At the DFT (PBEsol) level, Cu₂ZnSnS₄ (I4̄) (ε_biax = -2.4% in the (001) plane) shows an energy relative to the unstrained cell of 6.483 meV/atom and a mean in-plane stress, positive in tension of -2.162 GPa.

According to DFT (PBE), ordered Sn₀.₅Si₀.₅C (P6₃mc) (-1.5% axial strain along [0001] at fixed cross-section) has an energy relative to the unstrained cell of 3.801 meV/atom and a uniaxial stress, positive in tension of -6.165 GPa.

According to DFT (PBEsol), a free-standing 2D crystal of CuSnO₂ (uniaxial strain of +1.6% in the sheet plane, transverse to the shortest primitive vector) has an energy relative to the unstrained cell of 1.430 meV/atom and a uniaxial stress, positive in tension of 0.937 N/m.

According to MACE-MPA-0+D3(BJ) (machine-learned potential), ordered GaSe₀.₆₂₅S₀.₃₇₅ (P3m1) (ε_biax = -3% in the (0001) plane) has an energy relative to the unstrained cell of 19.18 meV/atom and a mean in-plane stress, positive in tension of -4.627 GPa.

At the PET-MAD-S 1.6 (machine-learned potential) level, Sn₃Se₂Te (I4/mmm) (ε_biax = +2% in the (100) plane) shows an energy relative to the unstrained cell of 5.658 meV/atom and a mean in-plane stress, positive in tension of 1.531 GPa.

According to PET-OMat-S (machine-learned potential), Re₃B (Cmcm) ([010] axis strained uniaxially by +1%) has an energy relative to the unstrained cell of 1.165 meV/atom and a uniaxial stress, positive in tension of 2.938 GPa.

At the PET-OMAD-S (machine-learned potential) level, ordered NbAs₀.₅P₀.₅ (Imm2) (ε_biax = +1% in the (001) plane) shows an energy relative to the unstrained cell of 2.959 meV/atom and a mean in-plane stress, positive in tension of 2.893 GPa.

According to DFT (PBEsol), GaAlO3 (Cm) (+0.75% biaxial strain in the (001) plane) has an energy relative to the unstrained cell of 1.239 meV/atom and a mean in-plane stress, positive in tension of 2.632 GPa.

According to EAM (force field), awaruite (FeNi₃) (ε_biax = +1% in the (001) plane) has an energy relative to the unstrained cell of 2.144 meV/atom and a mean in-plane stress, positive in tension of 3.117 GPa.

At the DFT (LDA) level, Ga₃AlP₂As₂ (Pm) (+1.6% biaxial strain parallel to (001), zero out-of-plane strain) shows an energy relative to the unstrained cell of 6.448 meV/atom and a mean in-plane stress, positive in tension of 2.980 GPa.

At the GFN1-xTB (tight binding) level, a free-standing 2D crystal of PtSSe (biaxial strain ε∥ = -1.5%) shows an energy relative to the unstrained cell of 3.760 meV/atom and a mean in-plane stress, positive in tension of -1.079 N/m.

At the DFT (PBE) level, Sr₃Ti₂SnO₉ (P4/mmm) ([100] axis strained uniaxially by -1.2%) shows an energy relative to the unstrained cell of 1.625 meV/atom and a uniaxial stress, positive in tension of -3.232 GPa.

According to PET-OMat-S (machine-learned potential), Hf2ZrTiO8 (Cmmm) (-1.2% biaxial strain in the (010) plane) has an energy relative to the unstrained cell of 5.961 meV/atom and a mean in-plane stress, positive in tension of -6.663 GPa.

At the rigid-ion Morse (force field) level, MgZn3O4 (P3m1) (-2.4% biaxial strain in the (0001) plane) shows an energy relative to the unstrained cell of 7.978 meV/atom and a mean in-plane stress, positive in tension of -4.752 GPa.

According to DFT (PBE), SiO2 (P6222) (+1% biaxial strain in the (0001) plane) has an energy relative to the unstrained cell of 1.212 meV/atom and a mean in-plane stress, positive in tension of 1.464 GPa.

At the PET-MAD-S 1.6 (machine-learned potential) level, a sheet of Ga2Te2ClI (+1.5% biaxial strain in its plane) shows an energy relative to the unstrained cell of 2.609 meV/atom and a mean in-plane stress, positive in tension of 0.651 N/m.